First-principles data

| formula | system | theory | energy of the S = 1 state relative to the S = 2 state [kJ/mol] | energy of the S = 0 state relative to the S = 2 state [kJ/mol] |
|---|---|---|---|---|
| gaseous Fe(C8H18N)2 (C8H18N has SMILES CC(C)(C)[N-]C(C)(C)C) | from the crystal with space group P212121, 4 formula units per primitive cell | r2SCAN on an unrelaxed geometry taken from a crystal | 110 | 296 |